Calculated properties

| Compound | Symmetry | System | Functional | Formation enthalpy [eV] |
|---|---|---|---|---|
| KRbU$_2$O$_6$ | #225 | neutral rubidium vacancy, 40-atom supercell, elemental reference states | GGA-PBEsol | 1.90 |